Calculated properties

Calculations on a free-standing (112) film of 8 cation layers cut from tetragonal (P42/nmc) HfO2 (indexed on a 3.6 × 3.6 × 5.2 Å cell, 2×1 cell, bare) with one-shot HSE06 on r2SCAN+rVV10 orbitals and geometries (remark: not checked against measurements; it may have no barrier to the lower form; only metastable) yield an E_surf (mean of both faces) of 1.7 J/m^2 and a ΔE vs. bulk monoclinic (P21/c) of 623.9 meV per cation.